- Sn2GeSi (Pmm2), ε_biax = +1% in the (001) plane: DFT (LDA) volume per atom 27 Å³ per atom
- CuCo2CrO4 (C2/m): PET-OMat-S (machine-learned potential) (remark: without LO-TO splitting) highest phonon wavenumber at q = 0 (without LO–TO splitting) 692 cm^-1